According to r2SCAN, CrHf3N5 in Cm has a largest atomic moment of 2.36 μB, a magnetisation of 0.00 T and a lead of parallel spins over the best other order of -81 meV per magnetic atom. According to r2SCAN, the (110) surface of FeCo4SiB2 in I4/mcm has a surface energy of 2.25 J/m². At the r²SCAN+U+rVV10 level, AuCrF7 in P-1 shows a computed least direct gap of 1.05 eV. According to r²SCAN+rVV10, TaIr in Cmcm has a density of 19.06 g/cm³, a cohesive energy of 8.61 eV/atom and a states at Fermi level of 0.513 per eV per atom. At the r2SCAN level, KMn2Cu2AsSe2 in P4mm shows a formation energy of -0.64 eV per atom. At the r2SCAN level, Au3BO4 in C2 shows a shear modulus of 28 GPa and a Young's modulus of 77 GPa. At the r²SCAN+U level, Co5O4(AsO4) in F-43m shows a volume of 10.5 Å³ per atom. At the r2SCAN level, KNbF6(100) in Fm-3m shows an ionization potential of 9.99 eV.